According to HSE06, Ti on Si's site near the interface of SiO2 on the polar faces of 4H-SiC (1.3 Å into the 4H-SiC from interface 2, the C face, (000-1), of 4H-SiC against SiO2, at a site bonded to 4 C) (remark: one site in one model; a metastable level) has a vertical (0 → -1) level relative to the valence band maximum of 4H-SiC of 3.43 eV, an E_relax after vertical transition (0 → -1) of 0.41 eV, a vertical (-1 → 0) level relative to the valence band maximum of 4H-SiC of 2.59 eV, an E_relax after vertical transition (-1 → 0) of 0.42 eV and a mass-weighted displacement ΔQ between charge states 0 and -1 of 1.0 amu^½ Å.